First-principles data

rhombohedral Ru2Ba3O9 [R-3m] by r²SCAN+U -> ρ_calc 6.53 g/cm^3, signed distance to the hull of all other phases (positive above) 28 meV per atom, density of states at the Fermi level 0.39 per eV per atom
tetragonal Zn2Au6Li [P42/mnm] by r2SCAN meta-GGA -> ρ_calc 15.22 g/cm^3, signed distance to the hull of all other phases (positive above) 9 meV per atom, E_coh 3.05 eV/atom, density of states at the Fermi level 0.25 per eV per atom
orthorhombic CdMg4Se5 [Cmc21] by r2SCAN meta-GGA -> ρ_calc 3.75 g/cm^3, signed distance to the hull of all other phases (positive above) 1 meV per atom, E_coh 3.39 eV/atom
tetragonal Sn8Cd4Be3MoP16 [I-4] by r2SCAN meta-GGA -> ρ_calc 4.55 g/cm^3, signed distance to the hull of all other phases (positive above) 100 meV per atom, E_coh 3.33 eV/atom
tetragonal HfMgN2 [I41/amd] by r2SCAN meta-GGA -> ρ_calc 8.59 g/cm^3, E_coh 6.09 eV/atom
orthorhombic Pd3Se [Cmcm] by r2SCAN meta-GGA -> ρ_calc 9.89 g/cm^3, signed distance to the hull of all other phases (positive above) 21 meV per atom, density of states at the Fermi level 0.26 per eV per atom
HoAgTe2 [P-421m] by HSE06 hybrid DFT -> ρ_calc 7.44 g/cm^3, signed distance to the hull of all other phases (positive above) -7 meV per atom; vs measured: HoAgTe2 (trigonal, CuScS2 type, P3m1): density 7.8 g/cm³ (X-ray)
rhombohedral V2Ca2SrO8 [R-3] by r²SCAN+U -> ρ_calc 3.89 g/cm^3, signed distance to the hull of all other phases (positive above) -22 meV per atom